[DFT (r2SCAN)] In-Ga-Zn oxide (amorphous, 3:2:1 metal atomic ratio), Zn atom (neighbours O at 1.98, 1.99, 2.01 and 2.01 Å; nearest metal Ga at 3.29 Å; 2.78 Å from the defect) at interstitial H (charge +1; as a hydroxyl; nearest metals Ga at 2.5 Å, In at 2.7 Å, Zn at 2.8 Å, Ga at 3.1 Å and In at 3.1 Å) (remark: not checked against measurements; a learned potential made the glass; includes a lasting rearrangement of the glass; without the cell's charged background, about 0.2 eV higher per unit of positive charge; with the core hole its sign may differ): Zn 1s binding energy shift without final-state effects, relative to the Zn average in the defect-free film = 0.17 eV, initial-state chemical shift of the Zn 1s XPS binding energy from the same atom's defect-free value = 0.56 eV
[PBEsol (partly with r2SCAN force constants) + T-matrix and Boltzmann transport] ZnTe (space group F-43m), P on Te's site, charge -1, no free-carrier scattering, 1e20 defects/cm³ (remark: the same calculation in r2SCAN missed its lab check on dopants that give free carriers): average defect scattering rate of 0.5 THz phonons from mass contrast alone = 0.053 ns⁻¹, average defect scattering rate of 1 THz phonons from mass contrast alone = 1.0 ns⁻¹, average defect scattering rate of 1.5 THz phonons from mass contrast alone = 8.1 ns⁻¹, average defect scattering rate of 2 THz phonons from mass contrast alone = 24 ns⁻¹
[hybrid DFT (HSE06)] hafnium dioxide (space group Pca2_1), C replacing O paired with Ta replacing Hf, charge 0, spin 1/2, on the O site with 3 Hf at a mean 2.10 Å, about C1 symmetry, nucleus: Ta with 1 C at 1.96 Å and 6 O at 2.04 to 2.25 Å, part of the defect, 1.96 Å from the atom with the most spin (remark: transition-metal guests' couplings missed their lab check; this charge is never the stable one; much of the isotropic part may be the PAW potential's error; the PAW potential made test molecules' isotropic parts too large; the electron may be partly the host's own; the orbital term is left out, and may be large; the isotropic part lacks core polarization; in a test radical the isotropic part was over 25% off the all-electron value): smallest-magnitude principal value of the ¹⁸¹Ta hyperfine coupling tensor = -50.9 MHz, A(¹⁸¹Ta) principal component (intermediate in magnitude) = -53.4 MHz, ¹⁸¹Ta hyperfine tensor principal value of largest magnitude = -89.0 MHz
[DFT (r2SCAN)] amorphous In-Zn oxide (In:Zn = 1:3), Zn atom (bonded to 4 O and 1 H; to 4 O without the defect; 1.68 Å from the defect) at interstitial H (charge -1; as H on metal; nearest metals Zn at 1.6 Å, Zn at 1.7 Å, Zn at 2.8 Å, Zn at 3.1 Å and Zn at 3.2 Å) (remark: such values missed their lab check; a learned potential made the glass; usually not the lowest form at this charge; includes a lasting rearrangement of the glass): ⁶⁷Zn NQCC (C_Q) = 18.0 MHz, EFG asymmetry parameter η = 0.12
[RPBE+D4] Cl at the coincidence interface of Mo(110) with two sheets of graphene, one solute atom per 1.12 nm², matched at 16:22 surface cells, rotated by 6.2°, graphene strained by -0.1% and -2.6% (remark: not checked against measurements; an idealized interface, with no sites tried inside the graphene; a lower, rearranged form isn't counted; its dispersion energy is unsure; its electronic state is unsure): ΔE_seg for the most stable segregation site, bulk Mo substitutional reference (negative = attractive) = -3.31 eV
[PBEsol ΔSCF on r2SCAN+rVV10 geometries] bare Rh(111) slab, F atom (bonded to C; F-C 1.35 Å; one of 4 alike) of intact adsorbed hexafluorobutadiene, surface coverage 1.01 nm⁻² (remark: not checked against measurements): ΔE_B(F 1s) + Φ(adsorbate-free surface), relative to gaseous C4F6 F bonded to C at 1.31 Å = -4.03 eV
[LC-ωPBE-D3(BJ)/SMD//B3LYP-D4] aqueous cleavage of the Si-O bond of Si(OH)-O at a corner of the cube Si8O12, whose other corners bear H (a cluster model of SiO2) by water (helped by H3PO4), 1 M etchant, 3 more waters treated explicitly, associative channel (remark: this method missed its lab check): largest free energy barrier at 25 °C measured from the reactants or any preceding minimum = 91.1 kJ mol⁻¹, base-10 logarithm of the per-bond Eyring rate in s⁻¹ at 25 °C and an etchant concentration of 1 mol L⁻¹ = -3.2
[RPBE] lateral Sn diffusion within the coincidence-lattice interface of Rh(111) on Ti-terminated TiN(111), lattices matched 16:13 by surface cells, in-plane rotation 13.9°, TiN lattice strained to fit by -0.4% and -0.4% (remark: the same calculation in r2SCAN missed its lab check; an idealized interface; metastable, as the host can rebuild around the defect): E_seg relative to the most stable bulk Rh site (negative = bound) = -0.22 eV